Computed values

PBEsol on rescaled r²SCAN geometries gives one B atom captured by the Si monovacancy in niobium disilicide (NbSi2) [P6222, No. 180] (B neighbouring 7 Si and 5 Nb, vacancy creation included, B dissolved from rhombohedral α-B, Si removed to its elemental phase) (remark: not checked against measurements) an E_sol (no ZPE) of 1.78 eV. optB86b-vdW on r²SCAN geometries predicts that Ca_Ti in titanium disilicide (TiSi2) [Fddd, No. 70] (rich limits from the elemental reference phases or the onset of spontaneous vacancy formation, neglecting secondary compound phases) (remark: not checked against measurements) has a defect formation energy of dissolved Ca, Ti-rich chemical potentials, bulk Ca reference of 3.26 eV and a defect formation energy of dissolved Ca, Si-rich chemical potentials, bulk Ca reference of 1.61 eV. optB86b-vdW on r²SCAN geometries gives Na on Ta's site in TaB2 [P6/mmm] (remark: not checked against measurements) a solution energy of Na relative to bulk Na and bulk Ta of 0.96 eV. HSE06 on r²SCAN geometries predicts that an extra Mo atom in amorphous Y2Si2O7 (charge +4, Fermi level at mid-gap, mean over cells' lowest sites) (remark: not checked against measurements; a learned potential made the glass) has a solution energy relative to a free molybdenum atom of -2.92 eV. PBEsol on r²SCAN geometries predicts that Au_C in molybdenum monocarbide (MoC) [P-6m2, No. 187] (remark: not checked against measurements) has a solution energy of Au relative to bulk Au and diamond of 8.52 eV. r²SCAN gives Cd_Ta in tantalum(III) nitride (TaN) [P-62m, No. 189] (lowest of the nonequivalent sites, elemental-reference or zero-vacancy-energy bounds for the rich limits, equilibrium with other compounds disregarded) (remark: not checked against measurements; may not be converged with the cell's size) a defect formation energy of dissolved Cd, Ta-rich chemical potentials, bulk Cd reference of 4.33 eV and a defect formation energy of dissolved Cd, N-rich chemical potentials, bulk Cd reference of 1.63 eV. r²SCAN predicts that La on Al's site in PtAl2 [Fm-3m] (rich limits set by the pure elements or spontaneous vacancies, ignoring other compounds) (remark: not checked against measurements; may not be converged with the cell's size) has a defect formation energy of dissolved La, Pt-rich chemical potentials, bulk La reference of 0.07 eV and a defect formation energy of dissolved La, Al-rich chemical potentials, bulk La reference of 1.52 eV. RPBE on rescaled r²SCAN geometries predicts that vacancy-trapped boron in columbium (Nb) [Im-3m, No. 229] (11-fold Nb-coordinated B, including the cost of creating the vacancy, α-rhombohedral B reference state) (remark: not checked against measurements) has an E_sol (no ZPE) of 1.46 eV. PBEsol on r²SCAN geometries predicts that Sb_Rh in rhodium monosilicide (RhSi) [Pnma, No. 62] (rich limits from the elemental reference phases or the onset of spontaneous vacancy formation, neglecting secondary compound phases) (remark: not checked against measurements) has a defect formation energy of dissolved Sb, Rh-rich chemical potentials, bulk Sb reference of 4.09 eV and a defect formation energy of dissolved Sb, Si-rich chemical potentials, bulk Sb reference of 2.32 eV. optB86b-vdW on r²SCAN geometries predicts that Ga_Nb in columbium carbide (NbC) [Fm-3m, No. 225] (remark: not checked against measurements) has a solution energy of Ga relative to bulk Ga and bulk Nb of 4.04 eV. PBE0-D3(BJ) on r²SCAN+rVV10 geometries predicts that one H2 molecule in a-Hf2Si2O5N2 (lowest-energy site in one cell, centered 2.58 Å from the nearest atom of the pristine glass, shortest contact H–O 2.39 Å) (remark: not checked against measurements; a learned potential made the glass) has a ΔE_sol (free gas → dissolved state, negative if exothermic) of -0.05 eV. HSE06 on r²SCAN geometries gives an added Ni atom in a-SrTiO3 (q = 0, average of the lowest-energy sites of the cells) (remark: not checked against measurements; a learned potential made the glass) a solution energy relative to a free nickel atom of -1.82 eV. r²SCAN predicts that an extra Ge atom in amorphous W64B20N16 (relaxed from the largest voids, mean over sites) (remark: not checked against measurements; a learned potential made the glass; the glass settled further at some sites) has a solution energy relative to bulk Ge of 0.93 eV. r²SCAN+rVV10 predicts that one N2 molecule in a-GeSe2 (lowest-energy site in one cell, centered 3.28 Å from the nearest atom of the pristine glass, shortest contact N–Se 3.33 Å) (remark: not checked against measurements; a learned potential made the glass) has a ΔE_sol (free gas → dissolved state, negative if exothermic) of -0.15 eV and a zero-point energy (ZPE) contribution to the energy of solution of 0.03 eV. r²SCAN gives Bi_Zr in zirconium(IV) carbide (ZrC) [Fm-3m, No. 225] (remark: not checked against measurements) a solution energy of Bi relative to bulk Bi and bulk Zr of 7.99 eV. RPBE on r²SCAN geometries predicts that Ga_Ti in dititanium nitride (Ti2N) [P42/mnm, No. 136] (rich limits from the elemental reference phases or the onset of spontaneous vacancy formation, neglecting secondary compound phases) (remark: not checked against measurements) has a defect formation energy of dissolved Ga, Ti-rich chemical potentials, bulk Ga reference of 3.00 eV and a defect formation energy of dissolved Ga, N-rich chemical potentials, bulk Ga reference of 1.22 eV.